InSbTe3 (Cm)
functional: vdW-DF-cx
average volume per atom: 31.4 Å3/atom

Li3PS2Se2 (Fmm2)
functional: r2SCAN
remark: without LO-TO splitting
highest optical phonon frequency at Γ: 544 cm⁻¹

Li2NPbSb (P4/mmm)
functional: PBE
electronic density of states near the Fermi level (within about 0.2 eV): 0.653 states/eV per atom

HfO8Si2Zr (Pmm2), in the HfZrTi2O8 lattice
functional: PBE+D3(BJ)
remark: doubtful
hole conductivity effective mass (directional harmonic mean): 1.812 m_e